DFT results

DFT-r2SCAN predicts that SrMg2Ga2N4 [No. 8] has a bulk modulus of 129 GPa. DFT-r2SCAN gives C14 YMg2 a bulk modulus of 45 GPa. DFT-r2SCAN gives TiV6Mo5 [No. 156] a bulk modulus of 199 GPa. DFT (LDA) gives AsTeS3 [P21/m] a bulk modulus of 40 GPa. DFT-r2SCAN predicts that BaSrLaBiO6 [No. 2] has a bulk modulus of 116 GPa. DFT-r2SCAN predicts that Ti3GaC2 [No. 194] has a bulk modulus of 173 GPa. DFT-r2SCAN gives Fe2CoAl [P4/nmm] a bulk modulus of 164 GPa. DFT-r2SCAN gives beta-AuCd a bulk modulus of 107 GPa. r2SCAN+rVV10 predicts that Zn3Mn9O16 [No. 115] has a bulk modulus of 160 GPa. r2SCAN+rVV10 gives gamma-erbium disilicate a bulk modulus of 154 GPa. DFT-r2SCAN gives Sc2Sn2O7 [No. 14] a bulk modulus of 120 GPa. DFT-r2SCAN predicts that LaMg3Ir [No. 11] has a bulk modulus of 52 GPa.